First-principles data

Compound & Symmetry & System & Functional & Length of the most stretched Si–C bond at 10% biaxial strain [Å] & Length of the most stretched Si–C bond at 12% biaxial strain [Å] & Length of the most stretched Si–C bond at 14% biaxial strain [Å] & Length of the most stretched Si–C bond at 16% biaxial strain [Å] & Length of the most stretched Si–C bond at 18% biaxial strain [Å] & Length of the most stretched Si–C bond at 20% biaxial strain [Å] \\
\hline
SiC & F-43m & in biaxial tension in (100), equal strains in the plane, free along its normal & DFT (r2SCAN) & 1.973 & 1.991 & 2.010 & 2.030 & 2.051 & 2.070 \\